Simulation summary

We ran r²SCAN+SOC on substitutional cadmium on the aluminum site (Cd<sub>Al</sub>) in AlIr<sub>3</sub>V<sub>2</sub> (P4/mmm) (1/4 substitution) (remark: doubtful) and found that its substitution energy is 2.91 eV. When substitutional antimony on the bismuth site (SbBi) in BiYZr (I4/mmm) (1/10 substitution) is calculated with r2SCAN, the substitution energy is -0.77 eV. When Cd substituting for Ge in orthorhombic Cu2GeSe3 (Imm2) (1 in 5) is calculated with BEEF-vdW (remark: doubtful: it includes the strain energy of another functional's geometry), the substitution energy is -0.34 eV. We ran optPBE-vdW on substitutional lead on the germanium site (PbGe) (site 1 of 2) in Ge<sub>5</sub>La<sub>8</sub>Te (I-4) (1/10 substitution) and found that its substitution energy is 0.67 eV. When substitutional lead on the silicon site (PbSi) in CSc<sub>3</sub>Si (Pm-3m) (1/8 substitution) is calculated with PBEsol, the substitution energy is -0.07 eV. We ran r2SCAN on substitutional gallium on the mercury site (GaHg) (site 1 of 3) in Cd<sub>5</sub>Hg<sub>3</sub>Se<sub>4</sub>Te<sub>4</sub> (Pm) (1/6 substitution) and found that its substitution energy is -0.07 eV. We ran r2SCAN on substitutional cobalt on the silicon site (CoSi) (site 3 of 3) in GeSi<sub>4</sub>Sn<sub>3</sub> (Pmm2) (1/16 substitution) and found that its substitution energy is 1.02 eV. When substitutional bismuth on the selenium site (BiSe) in PbSe<sub>2</sub> (lead diselenide) (Pa-3) (1/16 substitution) is calculated with SCAN+rVV10 (remark: doubtful: it includes the strain energy of another functional's geometry), the substitution energy is 0.90 eV. When substitutional silver on the zinc site (AgZn) in zinc blende ZnS (1/27 substitution) is calculated with r2SCAN, the substitution energy is 2.69 eV. We ran r2SCAN on substitutional sulfur on the nitrogen site (SN) in As<sub>3</sub>Ga<sub>6</sub>NP<sub>2</sub> (Pm) (1/4 substitution) and found that its substitution energy is -1.86 eV. We ran SG4 on substitutional arsenic on the silver site (AsAg) in L1₂-ordered AgPt<sub>3</sub> (1/8 substitution) and found that its substitution energy is -0.43 eV. When Mg substituting for Zn in ZnGa2O4 (Imma) (1 in 4) is calculated with r2SCAN, the substitution energy is -3.03 eV. We ran r²SCAN+SOC on substitutional lanthanum on the hafnium site (LaHf) (4-fold site) in Ge<sub>2</sub>Hf<sub>3</sub> (P4/mbm) (1/18 substitution) (remark: doubtful: it includes the strain energy of another functional's geometry) and found that its substitution energy is 2.19 eV. We ran PBEsol on substitutional antimony on the bismuth site (SbBi) (next to 6 Cu) in AuBi<sub>2</sub>Cu<sub>5</sub>Sn<sub>4</sub> (P3m1) (1/6 substitution) and found that its substitution energy is -0.29 eV. We ran SCAN+rVV10 on substitutional bromine on the fluorine site (BrF) (1-fold site) in CsSbF<sub>4</sub> (cesium tetrafluoroantimonate(III)) (C2) (1/16 substitution) (remark: doubtful: it includes the strain energy of another functional's geometry) and found that its substitution energy is 2.48 eV. When substitutional mercury on the zinc site (HgZn) in CuGaY<sub>4</sub>Zn<sub>2</sub> (R-3m) (1/8 substitution) is calculated with HSE06, the substitution energy is -0.40 eV. We ran LDA on substitutional arsenic on the germanium site (AsGe) (next to 5 Ge, 2 Mo and 3 Ti) in Ge<sub>6</sub>Mo<sub>2</sub>Ti (C222) (1/24 substitution) (remark: doubtful: it includes the strain energy of another functional's geometry) and found that its substitution energy is 0.07 eV. When substitutional iron on the cobalt site (FeCo) in CoGaGe (Pnma) (1/8 substitution) is calculated with HSE06, the substitution energy is 1.05 eV. We ran PET-OMat-S (machine-learned potential) on substitutional niobium on the tantalum site (NbTa) (next to 12 Co and 4 Ta) in Co<sub>8</sub>Ta<sub>3</sub>Ti (P-4m2) (1/6 substitution) and found that its substitution energy is 0.21 eV. When substitutional cadmium on the copper site (CdCu) in CuS<sub>3</sub>ScSn (P2<sub>1</sub>/m) (1/6 substitution) is calculated with PBEsol, the substitution energy is 1.31 eV. We ran HSE06 on substitutional iron on the manganese site (FeMn) in NaMnO<sub>4</sub> (sodium permanganate) (P2<sub>1</sub>/c) (1/4 substitution) and found that its substitution energy is 2.34 eV. We ran PET-OMat-S (machine-learned potential) on substitutional scandium on the calcium site (ScCa) (next to 12 Al, 3 Ba and 1 Ca) in Al<sub>8</sub>BaCa<sub>3</sub> (P3m1) (1/9 substitution) and found that its substitution energy is 0.13 eV. When substitutional nitrogen on the sulfur site (NS) (next to 3 Ti) in PtS<sub>4</sub>Ti (P-3m1) (1/16 substitution) is calculated with r²SCAN+D3(BJ), the substitution energy is 1.42 eV. We ran SevenNet-l3i5 (machine-learned potential) on substitutional chlorine on the phosphorus site (ClP) (7-fold site) in P<sub>7</sub>Ru<sub>12</sub>Sc<sub>2</sub> (P-6) (1/14 substitution) and found that its substitution energy is 3.12 eV.